First-principles data

As4O2SSe3 (space group Cm, monoclinic)
functional: DFT (LDA)
remark: doubtful
hole effective mass m_h* harmonically averaged over directions: 0.667 m_0

CrPd6Pt (space group P4/mmm, tetragonal), substitutional Ag impurity at the Pt site (Ag_Pt), 1 out of 4
functional: DFT-PBEsol
remark: doubtful
total magnetization of the cell: 7.899 μ_B

InAl2As2Sb (space group I-4m2)
functional: DFT-PBEsol
transverse sound velocity v_t of the polycrystalline aggregate: 2.611 km/s
Debye temperature from elastic wave velocities: 290.1 K

Ga5Mn2, (100) thin film, t ≈ 9 Å, outermost Ga atoms replaced with In
functional: DFT-HSE06
remark: doubtful
work function φ: 4.0 eV

Ga3In2Sb5 (space group F222, orthorhombic), substitutional Cd impurity at the Ga site (Cd_Ga) (site 2 of 2), 1 out of 9
functional: DFT-HSE06
computed largest gap near E_F: 0.369 eV
computed occupied-unoccupied gap: 0.000 eV
lab value: undoped Ga0.6In0.4Sb (alloy, F-43m): band gap = 0.4 eV (polycrystal, 300 K, electrical and optical)

Au2Bi4Rh (space group C2/m, monoclinic), neutral Rh-on-Au antisite (Rh_Au) (next to 2 Au and 6 Bi), 28-site supercell
functional: optB88-vdW
D(E) averaged from about 0.4 eV below to about 0.4 eV above E_F: 0.495 states/eV per atom

AsSb5Y6 (space group C2/m, monoclinic), neutral Y-on-Sb antisite (Y_Sb) (site 2 of 3), 36-atom supercell, referenced to the pure elements
functional: r2SCAN+SOC
remark: doubtful: it includes the strain energy of another functional's geometry
energy of formation: 5.1 eV

Mg2Ti4CN (space group P-3m1), B substituting for C, 1 in 4
functional: OFR2
D(E) averaged from about 0.4 eV below to about 0.4 eV above E_F: 0.716 states/eV per atom

Co3NiPt2Si3 (space group P3m1, trigonal), substitutional Ga impurity at the Si site (Ga_Si) (next to 7 Co and 1 Pt), 1 out of 12
functional: DFT-r2SCAN
D(E) averaged from about 0.4 eV below to about 0.4 eV above E_F: 0.648 states/eV per atom

MoNbS3Se (space group Pm, monoclinic)
functional: HSE06+D3(BJ)
D(E) averaged from about 0.2 eV below to about 0.2 eV above E_F: 0.352 states/eV per atom

PbSSc6Sn (space group P3m1, trigonal)
functional: MACE-MPA-0 (machine-learned potential)
K_0: 66 GPa

AlCoHfRu (space group F-43m, cubic)
functional: DFT-PBEsol
D(E) averaged from about 0.4 eV below to about 0.4 eV above E_F: 0.239 states/eV per atom

ThCr2Si2-type Co2RbSe2 (space group I4/mmm, tetragonal)
functional: DFT-PBEsol
remark: doubtful: it relaxed to a cell whose proportions differ from the given one's by over 8%
formation energy: -0.5 eV atom⁻¹

Na2AuCoO4 (space group Amm2)
functional: DFT-PBEsol
remark: not the ground state
K_0: 48 GPa

Ba3Cu2O6 (space group I4/mmm, tetragonal)
functional: DFT-PBEsol
softest optical mode frequency at q = 0 (negative if unstable): 65.91 1/cm

MnPt2Se6 (space group C2/m, monoclinic)
functional: rVV10
remark: without LO-TO splitting
highest phonon wavenumber at q = 0 (without LO–TO splitting): 249 1/cm

FeNb2Pd (space group P4/mmm, tetragonal), substitutional Ni impurity at the Fe site (Ni_Fe), doped with 25% nickel
functional: DFT-r2SCAN
lattice parameter a: 2.807 angstrom
length of lattice vector c: 7.634 angstrom
doped-site bond distance d_avg, averaged over the 12 nearest neighbours: 2.700 angstrom
volume change per atom: 0.029 %

In4Y3 (space group R-3, rhombohedral), neutral In vacancy (V_In) (8-fold site), 28-atom supercell, Y-rich conditions
functional: DFT-HSE06
remark: doubtful: it includes the strain energy of another functional's geometry
energy of formation: 0.3 eV

Ge2PbSe8Sr3 (space group C2, monoclinic)
functional: PET-OMAD-S (machine-learned potential)
transverse sound velocity v_t of the polycrystalline aggregate: 1.672 km/s
Debye temperature from elastic wave velocities: 183.2 K

Ge3RuSr (space group P6_3/mmc, hexagonal)
functional: PET-OMat-S (machine-learned potential)
formation energy: -0.4 eV atom⁻¹

PtRu(11-20) (space group R-3m, rhombohedral), 8.1 Å thick
functional: MS-PBEl
remark: doubtful: it includes the strain energy of another functional's geometry
surface energy γ: 2.6 J/m^2

BrCl3Co4Se4 (space group P1, triclinic)
functional: DFT-HSE06
remark: doubtful: it includes the strain energy of another functional's geometry
ΔE_mix vs. C2/m CoSeBr and C2/m CoSeCl: 0.927 meV per atom

Au2MnSn6(110) (space group Immm, orthorhombic), 11.1 Å thick
functional: DFT-HSE06
D(E) averaged from about 0.2 eV below to about 0.2 eV above E_F: 0.367 states/eV per atom
spin polarization near E_F: -8.20 %
maximum local spin moment: 4.368 μ_B

Hf5PtZn4 (space group P4/mmm)
functional: PET-OMat-S (machine-learned potential)
formation energy: -0.4 eV atom⁻¹